First-principles data

rev-vdW-DF2 run on a 4-layer stack of MoSe2 in AbA BcB CaC AbA stacking, sites lettered from the bottom, anions in capitals, doped by two symmetric gates, carriers at 300 K, atoms held fixed (remark: not checked against measurements) finished: layer-resolved hole fraction (layer 1 from the bottom, n_h = 3×10¹³ cm⁻²) = 0.12, layer-resolved hole fraction (layer 2 from the bottom, n_h = 3×10¹³ cm⁻²) = 0.27, layer-resolved hole fraction (layer 3 from the bottom, n_h = 3×10¹³ cm⁻²) = 0.37, layer-resolved hole fraction (layer 4 from the bottom, n_h = 3×10¹³ cm⁻²) = 0.25, layer-resolved hole fraction (layer 1 from the bottom, n_h = 1×10¹³ cm⁻²) = 0.05, layer-resolved hole fraction (layer 2 from the bottom, n_h = 1×10¹³ cm⁻²) = 0.25
rev-vdW-DF2 with spin-orbit coupling run on 4-layer stack of InSe in AbbA BccB CaaC AbbA stacking, site letters run upward, cations lowercase and anions uppercase, doped between two symmetric gate electrodes, Fermi statistics at 300 K, nuclei fixed (remark: not checked against measurements) finished: layer-resolved hole fraction (layer 1 from the bottom, n_h = 3×10¹³ cm⁻²) = 0.20, layer-resolved hole fraction (layer 2 from the bottom, n_h = 3×10¹³ cm⁻²) = 0.30, layer-resolved hole fraction (layer 3 from the bottom, n_h = 3×10¹³ cm⁻²) = 0.30, layer-resolved hole fraction (layer 4 from the bottom, n_h = 3×10¹³ cm⁻²) = 0.20, layer-resolved hole fraction (layer 1 from the bottom, n_h = 1×10¹³ cm⁻²) = 0.17, layer-resolved hole fraction (layer 2 from the bottom, n_h = 1×10¹³ cm⁻²) = 0.32
LDA run on 3-layer H-MoTe2 with AbA CaC AbA stacking, site letters run upward, cations lowercase and anions uppercase, doped between two symmetric gate electrodes, Fermi statistics at 300 K, nuclei fixed (remark: not checked against measurements) finished: layer-resolved hole fraction (layer 1 from the bottom, n_h = 3×10¹³ cm⁻²) = 0.31, layer-resolved hole fraction (layer 2 from the bottom, n_h = 3×10¹³ cm⁻²) = 0.37, layer-resolved hole fraction (layer 3 from the bottom, n_h = 3×10¹³ cm⁻²) = 0.31, layer-resolved hole fraction (layer 1 from the bottom, n_h = 1×10¹³ cm⁻²) = 0.29, layer-resolved hole fraction (layer 2 from the bottom, n_h = 1×10¹³ cm⁻²) = 0.42, layer-resolved hole fraction (layer 3 from the bottom, n_h = 1×10¹³ cm⁻²) = 0.29
rev-vdW-DF2 run on 2L MoS2 (3R, AbA/BcB), site letters run upward, cations lowercase and anions uppercase, doped between two symmetric gate electrodes, Fermi statistics at 300 K, nuclei fixed (remark: not checked against measurements) finished: layer-resolved hole fraction (layer 1 from the bottom, n_h = 3×10¹³ cm⁻²) = 0.47, layer-resolved hole fraction (layer 2 from the bottom, n_h = 3×10¹³ cm⁻²) = 0.53, layer-resolved hole fraction (layer 1 from the bottom, n_h = 1×10¹³ cm⁻²) = 0.47, layer-resolved hole fraction (layer 2 from the bottom, n_h = 1×10¹³ cm⁻²) = 0.53, layer-resolved hole fraction (layer 1 from the bottom, n_h = 0.3×10¹³ cm⁻²) = 0.46, layer-resolved hole fraction (layer 2 from the bottom, n_h = 0.3×10¹³ cm⁻²) = 0.54
LDA run on a 3-layer stack of WSe2 in AbA BcB CaC stacking, sites lettered from the bottom, anions in capitals, doped by two symmetric gates, carriers at 300 K, atoms held fixed (remark: not checked against measurements) finished: layer-resolved hole fraction (layer 1 from the bottom, n_h = 3×10¹³ cm⁻²) = 0.17, layer-resolved hole fraction (layer 2 from the bottom, n_h = 3×10¹³ cm⁻²) = 0.53, layer-resolved hole fraction (layer 3 from the bottom, n_h = 3×10¹³ cm⁻²) = 0.30, layer-resolved hole fraction (layer 1 from the bottom, n_h = 1×10¹³ cm⁻²) = 0.15, layer-resolved hole fraction (layer 2 from the bottom, n_h = 1×10¹³ cm⁻²) = 0.56, layer-resolved hole fraction (layer 3 from the bottom, n_h = 1×10¹³ cm⁻²) = 0.29
rev-vdW-DF2 run on bilayer WSSe with the S–S interface (Se–W–S/S–W–Se) and AbA BcB stacking, site letters run upward, cations lowercase and anions uppercase, doped between two symmetric gate electrodes, Fermi statistics at 300 K, nuclei fixed (remark: not checked against measurements) finished: layer-resolved hole fraction (layer 1 from the bottom, n_h = 3×10¹³ cm⁻²) = 0.47, layer-resolved hole fraction (layer 2 from the bottom, n_h = 3×10¹³ cm⁻²) = 0.53, layer-resolved hole fraction (layer 1 from the bottom, n_h = 1×10¹³ cm⁻²) = 0.47, layer-resolved hole fraction (layer 2 from the bottom, n_h = 1×10¹³ cm⁻²) = 0.53, layer-resolved hole fraction (layer 1 from the bottom, n_h = 0.3×10¹³ cm⁻²) = 0.47, layer-resolved hole fraction (layer 2 from the bottom, n_h = 0.3×10¹³ cm⁻²) = 0.53
rev-vdW-DF2 with spin-orbit coupling run on 0°-aligned BN/BN bilayer (bottom layer Ab, top layer Bc), site letters run upward, cations lowercase and anions uppercase, doped between two symmetric gate electrodes, Fermi statistics at 300 K, nuclei fixed (remark: not checked against measurements) finished: layer-resolved hole fraction (layer 1 from the bottom, n_h = 3×10¹³ cm⁻²) = 0.66, layer-resolved hole fraction (layer 2 from the bottom, n_h = 3×10¹³ cm⁻²) = 0.34, layer-resolved hole fraction (layer 1 from the bottom, n_h = 1×10¹³ cm⁻²) = 0.80, layer-resolved hole fraction (layer 2 from the bottom, n_h = 1×10¹³ cm⁻²) = 0.20, layer-resolved hole fraction (layer 1 from the bottom, n_h = 0.3×10¹³ cm⁻²) = 0.87, layer-resolved hole fraction (layer 2 from the bottom, n_h = 0.3×10¹³ cm⁻²) = 0.13
r²SCAN+rVV10 run on 2L WS2 (3R, AbA/BcB), site letters run upward, cations lowercase and anions uppercase, doped between two symmetric gate electrodes, Fermi statistics at 300 K, nuclei fixed (remark: not checked against measurements) finished: layer-resolved hole fraction (layer 1 from the bottom, n_h = 3×10¹³ cm⁻²) = 0.47, layer-resolved hole fraction (layer 2 from the bottom, n_h = 3×10¹³ cm⁻²) = 0.53, layer-resolved hole fraction (layer 1 from the bottom, n_h = 1×10¹³ cm⁻²) = 0.47, layer-resolved hole fraction (layer 2 from the bottom, n_h = 1×10¹³ cm⁻²) = 0.53, layer-resolved hole fraction (layer 1 from the bottom, n_h = 0.3×10¹³ cm⁻²) = 0.47, layer-resolved hole fraction (layer 2 from the bottom, n_h = 0.3×10¹³ cm⁻²) = 0.53
rev-vdW-DF2 with spin-orbit coupling run on 2L SnS2 with antiparallel AbC-AcB stacking order, site letters run upward, cations lowercase and anions uppercase, doped between two symmetric gate electrodes, Fermi statistics at 300 K, nuclei fixed (remark: not checked against measurements) finished: layer-resolved hole fraction (layer 1 from the bottom, n_h = 3×10¹³ cm⁻²) = 0.52, layer-resolved hole fraction (layer 2 from the bottom, n_h = 3×10¹³ cm⁻²) = 0.48, layer-resolved hole fraction (layer 1 from the bottom, n_h = 1×10¹³ cm⁻²) = 0.55, layer-resolved hole fraction (layer 2 from the bottom, n_h = 1×10¹³ cm⁻²) = 0.45, layer-resolved hole fraction (layer 1 from the bottom, n_h = 0.3×10¹³ cm⁻²) = 0.57, layer-resolved hole fraction (layer 2 from the bottom, n_h = 0.3×10¹³ cm⁻²) = 0.43
r²SCAN+rVV10 run on parallel-aligned van der Waals bilayer of MoSi2N4 with an AbBcBbA bottom layer and a BcCaCcB top layer, site letters run upward, cations lowercase and anions uppercase, doped between two symmetric gate electrodes, Fermi statistics at 300 K, nuclei fixed (remark: not checked against measurements) finished: layer-resolved hole fraction (layer 1 from the bottom, n_h = 3×10¹³ cm⁻²) = 0.59, layer-resolved hole fraction (layer 2 from the bottom, n_h = 3×10¹³ cm⁻²) = 0.41, layer-resolved hole fraction (layer 1 from the bottom, n_h = 1×10¹³ cm⁻²) = 0.72, layer-resolved hole fraction (layer 2 from the bottom, n_h = 1×10¹³ cm⁻²) = 0.28, layer-resolved hole fraction (layer 1 from the bottom, n_h = 0.3×10¹³ cm⁻²) = 0.86, layer-resolved hole fraction (layer 2 from the bottom, n_h = 0.3×10¹³ cm⁻²) = 0.14